Calculated properties

PBEsol on r2SCAN geometries predicts that Zn(Ir) in iridium(IV) oxide [P42/mnm] (remark: not checked against measurements) has a defect formation energy of dissolved Zn, chemical potentials fixed by bulk Zn and bulk Ir of -1.00 eV.

r2SCAN predicts that Si substituting for Hf at the (011) twin boundary in monoclinic HfO2 (substituting for Hf 0.4 Å from the boundary plane, charge 0, one solute atom per 1.13 nm²) (remark: not checked against measurements) has a segregation energy from substitutional solution in the HfO2 bulk (negative when the solute is bound) of -2.00 eV.

r2SCAN+rVV10 predicts that the reaction GaCl(g) + H* → GaHCl* (insertion in a surface bond) at a surface N atom on H-terminated GaN(000-1) (0.75 ML H coverage, 1.05 nm² surface cell) has a new Ga-N bond length in the product of 2.03 Å and a new Ga-H bond length in the product of 1.55 Å.

RPBE predicts that Ca at the Σ3 (110) twist grain boundary in bcc Mo (one solute atom per 0.84 nm²) (remark: only its sign in r2SCAN was checked against measurements) has a Rice-Wang change in work of separation per solute atom, solute left in its as-cleaved position (negative if embrittling) of -3.14 eV.

DD-PBE0 predicts that H interstitial in 2:1:3 (In:Ga:Zn) amorphous In-Ga-Zn oxide (Δμ = 0 relative to ½H2, E_F = CBM, sample 1 with 162 atoms) (remark: a learned potential made the glass; the activation energy is too high, to judge by measurements) has a formation plus migration energy for long-range diffusion, from the lowest-energy site, charge state +1 of 0.29 eV.

HSE06 on r2SCAN geometries gives an In atom (bonded to 6 O; to 5 O without the defect; 2.91 Å from the defect) at interstitial H (charge -1; as a hydroxyl; nearest metals Ga at 2.3 Å, Ga at 2.6 Å, In at 2.6 Å, Ga at 2.7 Å and In at 2.7 Å) in amorphous In-Ga oxide (In:Ga = 1:1) (remark: such values missed their lab check, which had only other elements; a learned potential made the glass; metals trap two of the electrons, and in HSE06 such forms are almost never as stable as charge +1; includes a lasting rearrangement of the glass; the sign means little, as η is near 1) a QCC C_Q for In-115 of -208 MHz.

PBE0-D3(BJ)//ωB97X-D3(BJ) gives a reaction intermediate of ReCl5 + Al(CH3)3 → Re(CH3)Cl4 + Al(CH3)2Cl (ligand exchange, gas phase) (total spin 1, having the pre-existing bonds as well as the new ones) (remark: not checked against measurements; strong spin-orbit coupling is left out) a ΔH_298 with respect to the isolated reactants of -100.4 kJ/mol.

HSE06 on r2SCAN+rVV10 geometries gives polar orthorhombic Hf0.5Zr0.5O2 (space group 29) with cation-site Ga at 12.5% and compensating O vacancies on 3.12% of the O sublattice (epitaxially strained to the (001) plane of the polar phase at -2% biaxial strain, in its own lowest-energy orientation, single Hf14Zr14Ga4O62 SQS) (remark: not checked against measurements) an energy difference from the polar Pca2_1 film, E − E_film(Pca2_1) of -26.7 meV per formula unit.

r2SCAN predicts that substitutional Mn on the Ge site at the 30° Shockley partial dislocation in germanium [Fd-3m] (Burgers vector 1/6⟨112⟩, line along ⟨110⟩, glide plane (111), core structure: glide set, with its core atoms paired along the line, one defect per 16.1 Å of line) has a nearest-neighbour distance of Mn in the bulk, charge state -2 of 2.44 Å, a Löwdin atomic charge on Mn in the bulk (q = -2) of 1.01 e and a Hirshfeld magnetic moment of Mn in the bulk in charge state -2 of 4.19 Bohr magnetons.

r2SCAN (VASP) predicts that gold on a silver site at a coherent twin boundary (CTB) on (111) in metallic silver [Fm-3m] (relative to the bulk site) (remark: not checked against measurements) has a site energy at 0.0 Å from the fault center (hexagonal stacking) of 0.003 eV, a site energy at 2.4 Å from the fault center (cubic stacking) of 0.001 eV and a site energy at 4.8 Å from the fault center (cubic stacking) of 0.000 eV.

rev-vdW-DF2 gives dissociation of adsorbed Hf(N(CH3)2)2(NH3) into adsorbed Hf(N(CH3)2)2 and adsorbed NH3 on Hf/N-terminated HfN(100) (remark: this method missed its lab check; only an estimate, as no saddle converged) an activation energy (E_a) relative to the adsorbed reactant state of 0.88 eV.

HSE06 gives the Zn(In)–Mo(In) complex in bixbyite diindium trioxide [Ia-3] (lowest-energy configuration for each charge state) (remark: the supercell may bias an open shell's anisotropy; not checked against measurements) a (dE_f/dε_∥)_min over orientations, (001) biaxial strain, tension positive, q = +1, E_F = E_VBM of 50 meV/%, a maximum dE_f/dε over defect orientations for biaxial tensile strain in the (001) plane, q = +1, E_F at the VBM of 78 meV/%, a dE_f/dε for uniaxial stress ∥ [110] (ε > 0 in tension, q = +1, E_F = E_VBM, min. over orientations) of 6 meV/% and an upper limit over orientations of the formation energy vs. tensile strain slope, uniaxial stress along [110], charge +1, Fermi energy at the valence band edge of 37 meV/%.